Relaxed structures from a DFT study of a neutral Bi atom on Si's site in clean Si(001)-2×1

They can include metastable forms and reference structures, such as a clean host or a free molecule. Learned potentials proposed many of the starting structures, and made any amorphous part.

A slab (BiH32Si223, net moment 1 μB), relaxed in r2SCAN+rVV10 with the first 64 atoms held:
256
Lattice="15.3748 0 0 0 15.3748 0 0 0 32.5" pbc="T T F"
H 1.133 1.922 6
H 2.711 1.922 6
H 4.977 1.922 6
H 6.554 1.922 6
H 8.82 1.922 6
H 10.398 1.922 6
H 12.664 1.922 6
H 14.242 1.922 6
H 1.133 5.766 6
H 2.711 5.766 6
H 4.977 5.766 6
H 6.554 5.766 6
H 8.82 5.766 6
H 10.398 5.766 6
H 12.664 5.766 6
H 14.242 5.766 6
H 1.133 9.609 6
H 2.711 9.609 6
H 4.977 9.609 6
H 6.554 9.609 6
H 8.82 9.609 6
H 10.398 9.609 6
H 12.664 9.609 6
H 14.242 9.609 6
H 1.133 13.453 6
H 2.711 13.453 6
H 4.977 13.453 6
H 6.554 13.453 6
H 8.82 13.453 6
H 10.398 13.453 6
H 12.664 13.453 6
H 14.242 13.453 6
Si 0 1.922 6.968
Si 3.844 1.922 6.968
Si 7.687 1.922 6.968
Si 11.531 1.922 6.968
Si 0 5.766 6.968
Si 3.844 5.766 6.968
Si 7.687 5.766 6.968
Si 11.531 5.766 6.968
Si 0 9.609 6.968
Si 3.844 9.609 6.968
Si 7.687 9.609 6.968
Si 11.531 9.609 6.968
Si 0 13.453 6.968
Si 3.844 13.453 6.968
Si 7.687 13.453 6.968
Si 11.531 13.453 6.968
Si 0 0 8.327
Si 3.844 0 8.327
Si 7.687 0 8.327
Si 11.531 0 8.327
Si 0 3.844 8.327
Si 3.844 3.844 8.327
Si 7.687 3.844 8.327
Si 11.531 3.844 8.327
Si 0 7.687 8.327
Si 3.844 7.687 8.327
Si 7.687 7.687 8.327
Si 11.531 7.687 8.327
Si 0 11.531 8.327
Si 3.844 11.531 8.327
Si 7.687 11.531 8.327
Si 11.531 11.531 8.327
Si 1.922 0 9.684
Si 5.765 0 9.69
Si 9.61 0 9.683
Si 13.453 0 9.691
Si 1.922 3.842 9.685
Si 5.758 3.823 9.678
Si 9.617 3.823 9.67
Si 13.453 3.842 9.693
Si 1.922 7.687 9.687
Si 5.768 7.687 9.688
Si 9.607 7.687 9.68
Si 13.453 7.687 9.694
Si 1.922 11.533 9.685
Si 13.453 11.533 9.693
Si 5.758 11.552 9.678
Si 9.617 11.552 9.67
Si 1.92 1.921 11.043
Si 9.613 1.916 11.048
Si 5.727 5.746 11.025
Si 9.648 5.746 11.011
Si 1.918 5.764 11.043
Si 1.918 9.611 11.043
Si 5.727 9.629 11.025
Si 9.647 9.629 11.011
Si 1.92 13.454 11.043
Si 9.613 13.459 11.048
Si 5.762 1.916 11.062
Si 13.455 1.921 11.057
Si 13.457 5.765 11.057
Si 13.456 9.61 11.057
Si 5.762 13.459 11.062
Si 13.455 13.454 11.057
Si 7.695 5.561 12.277
Si 7.694 9.813 12.277
Si 0.009 1.921 12.414
Si 3.831 1.918 12.414
Si 7.695 1.895 12.413
Si 11.527 1.918 12.414
Si 0.008 5.763 12.418
Si 3.826 5.754 12.422
Si 11.531 5.755 12.423
Si 0.008 9.611 12.419
Si 3.826 9.621 12.422
Si 11.531 9.62 12.423
Si 0.009 13.453 12.414
Si 3.831 13.457 12.414
Si 7.695 13.48 12.412
Si 11.527 13.457 12.414
Si 0.012 0 13.776
Si 3.826 0 13.779
Si 7.697 0 13.79
Si 11.52 0 13.779
Si 0.016 3.842 13.779
Si 3.825 3.835 13.783
Si 7.703 3.788 13.798
Si 11.531 3.835 13.782
Si 0.01 7.687 13.777
Si 3.768 7.688 13.769
Bi 7.698 7.687 13.803
Si 11.572 7.688 13.771
Si 0.016 11.533 13.779
Si 3.825 11.541 13.783
Si 11.531 11.541 13.782
Si 7.703 11.586 13.798
Si 5.757 0 15.117
Si 13.454 0 15.112
Si 5.757 3.836 15.118
Si 13.463 3.841 15.121
Si 13.477 7.687 15.13
Si 5.757 11.538 15.118
Si 13.462 11.534 15.122
Si 1.917 0 15.167
Si 9.612 0 15.169
Si 1.92 3.841 15.175
Si 9.626 3.837 15.171
Si 1.89 7.687 15.184
Si 1.92 11.534 15.175
Si 9.626 11.538 15.17
Si 5.54 7.687 15.281
Si 9.827 7.687 15.335
Si 1.921 1.918 16.544
Si 5.763 1.917 16.475
Si 9.614 1.917 16.549
Si 13.459 1.917 16.467
Si 5.739 5.722 16.521
Si 13.457 5.76 16.475
Si 13.457 9.614 16.476
Si 5.739 9.652 16.521
Si 1.921 13.458 16.544
Si 5.763 13.458 16.475
Si 9.614 13.458 16.548
Si 13.459 13.458 16.467
Si 9.634 5.722 16.597
Si 1.917 5.76 16.551
Si 1.917 9.615 16.551
Si 9.634 9.653 16.597
Si 3.878 1.92 17.872
Si 7.65 1.92 17.867
Si 11.58 1.917 17.866
Si 15.338 1.917 17.869
Si 3.857 5.749 17.908
Si 11.597 5.748 17.905
Si 7.648 5.769 17.885
Si 15.335 5.762 17.878
Si 3.856 9.625 17.907
Si 7.648 9.606 17.885
Si 11.596 9.626 17.905
Si 15.335 9.613 17.879
Si 3.878 13.455 17.872
Si 7.65 13.455 17.867
Si 11.579 13.458 17.866
Si 15.338 13.459 17.87
Si 3.916 0 19.235
Si 7.655 0 19.234
Si 11.615 0.001 19.232
Si 15.342 0 19.236
Si 7.611 3.837 19.233
Si 11.584 3.821 19.245
Si 15.306 3.835 19.233
Si 3.914 7.687 19.249
Si 7.647 7.688 19.247
Si 11.603 7.687 19.249
Si 15.339 7.687 19.235
Si 7.611 11.539 19.232
Si 15.305 11.541 19.233
Si 11.584 11.554 19.246
Si 3.866 3.826 19.253
Si 3.867 11.549 19.252
Si 1.944 -0.001 20.485
Si 1.89 3.833 20.496
Si 9.592 3.836 20.467
Si 1.938 7.685 20.49
Si 9.626 7.687 20.493
Si 1.891 11.54 20.495
Si 9.592 11.539 20.467
Si 9.641 15.373 20.474
Si 5.791 0 20.703
Si 13.483 0 20.712
Si 5.738 3.839 20.708
Si 13.442 3.826 20.711
Si 5.787 7.687 20.722
Si 13.479 7.687 20.712
Si 5.738 11.536 20.707
Si 13.441 11.549 20.712
Si 1.917 1.913 21.822
Si 9.606 1.92 21.804
Si 1.92 5.761 21.815
Si 9.58 5.754 21.803
Si 1.92 9.611 21.811
Si 9.58 9.62 21.803
Si 1.917 13.458 21.823
Si 9.605 13.453 21.808
Si 5.76 1.919 22.108
Si 13.462 1.916 22.123
Si 5.762 5.754 22.114
Si 13.478 5.754 22.099
Si 5.761 9.621 22.113
Si 13.478 9.62 22.099
Si 5.76 13.456 22.108
Si 13.461 13.461 22.124
Si 3.731 1.818 23.347
Si 11.418 1.808 23.346
Si 7.793 2.022 23.341
Si 7.797 5.646 23.34
Si 11.432 5.778 23.303
Si 3.73 5.865 23.346
Si 3.728 9.513 23.342
Si 11.431 9.599 23.301
Si 7.797 9.728 23.34
Si 7.791 13.355 23.343
Si 3.732 13.562 23.349
Si 11.419 13.573 23.348
Si 0.115 2.019 23.363
Si 0.12 5.656 23.355
Si 0.121 9.718 23.353
Si 0.115 13.355 23.362
Si 0.994 0 24.097
Si 8.672 0.001 24.076
Si 2.861 3.843 24.082
Si 10.495 3.801 24.094
Si 0.983 7.686 24.078
Si 2.86 11.537 24.08
Si 10.495 11.579 24.09
Si 8.448 7.687 24.267
Si 10.726 7.689 24.451
Si 3.218 0.003 24.804
Si 10.891 0.003 24.798
Si 0.641 3.839 24.806
Si 8.277 3.832 24.809
Si 3.206 7.69 24.785
Si 0.642 11.533 24.804
Si 8.28 11.543 24.805
